La3In4Ge2 (space group No. 12) by r2SCAN+SOC → formation energy from the elements -0.70 eV/atom
FeCoSn (space group No. 156) by SOGGA11 (remark: doubtful: it includes the strain energy of another functional's geometry) → formation energy from the elements 0.01 eV/atom
MgCdZn4Te6 (space group No. 156) by PET-OMat-S+D3(BJ) (machine-learned potential) → formation energy from the elements -0.43 eV/atom
Ti3TaSn2 (space group No. 164) by r2SCAN meta-GGA → formation energy from the elements -0.33 eV/atom
Zn4N2Se (space group No. 63) by DFT-LDA (remark: doubtful: it includes the strain energy of another functional's geometry) → formation energy from the elements -0.16 eV/atom
Ba2LaAcO4Cl2 (space group No. 38) by MACE-MPA-0 (machine-learned potential) → formation energy from the elements -3.05 eV/atom
Ga2Al4Sb5As (space group No. 8) by DFT-LDA (remark: doubtful: it includes the strain energy of another functional's geometry) → formation energy from the elements -0.18 eV/atom
Mn2Fe2PdPt5Ni6 (space group Fmm2) by r2SCAN meta-GGA → formation energy from the elements -0.34 eV/atom
La3RuPb (space group No. 221) by PET-OMAD-S (machine-learned potential) → formation energy from the elements -0.39 eV/atom
Cr3Ru (space group Cmcm) by PET-OMat-S (machine-learned potential) → formation energy from the elements 0.11 eV/atom
Sc3IrZn2 (space group No. 139), I4/mmm order with 67% unlike pairs by DFT (PBEsol) → formation energy from the elements -0.62 eV/atom
ScHfCoZn (space group No. 99) by MACE-MPA-0 (machine-learned potential) → formation energy from the elements -0.34 eV/atom
Cu3AgCd2Si2Se4Te4 (space group C2) by MACE-MPA-0 (machine-learned potential) → formation energy from the elements -0.28 eV/atom
PdAu2F5 (space group C2/m) by HSE06 hybrid DFT (remark: doubtful: it includes the strain energy of another functional's geometry) → formation energy from the elements -0.89 eV/atom
TaMoCo3Cu (space group No. 160) by HSE06 hybrid DFT → formation energy from the elements -0.01 eV/atom
sodium hydroselenide (space group No. 11) by PET-MAD-S 1.6 (machine-learned potential) → formation energy from the elements -0.69 eV/atom [observed: NaHSe (II, R-3m): formation enthalpy -27.8 kcal/mol]
In3GaSe3S (space group No. 160) by r2SCAN meta-GGA (remark: doubtful: it includes the strain energy of another functional's geometry) → formation energy from the elements -0.67 eV/atom
Li3MgPt4Zn4 (space group No. 8) by r2SCAN meta-GGA → formation energy from the elements -0.60 eV/atom
Mg2PbSnSe4 (space group No. 10) by HSE06 hybrid DFT → formation energy from the elements -0.90 eV/atom
HfCuF6 (space group R-3) by r2SCAN meta-GGA → formation energy from the elements -3.22 eV/atom
PdNiSi2 (space group P4mm) by RPA@r2SCAN → formation energy from the elements -0.35 eV/atom
RhAlCu2 (space group No. 25) by r2SCAN meta-GGA → formation energy from the elements -0.28 eV/atom
K2ZnCl2Br2 (space group No. 139) by r2SCAN meta-GGA → formation energy from the elements -1.76 eV/atom
TiNbCo2Cu (space group No. 40) by r2SCAN meta-GGA → formation energy from the elements -0.06 eV/atom